Simulation summary

Cs2NaNiF6 (cesium sodium nickel fluoride) (space group No. 12) / r²SCAN+U / density: 4.62 g/cm³ / energy above competing phases: -6 meV/atom